When an O atom (bonded to 2 In and 2 Zn; 3.44 Å from the defect) at an O vacancy (charge 0; the missing O was bonded to 2 Ga and 1 Zn; nearest metals Ga at 1.3 Å, Zn at 1.9 Å, Ga at 2.7 Å, Zn at 2.8 Å and In at 3.4 Å) in amorphous In-Ga-Zn oxide (In:Ga:Zn = 2:1:2) is calculated with r2SCAN (remark: such values missed their lab check; a learned potential made the glass; includes a lasting rearrangement of the glass), the nuclear quadrupole coupling constant C_Q of ¹⁷O is -2.39 MHz and the quadrupolar asymmetry is 0.68.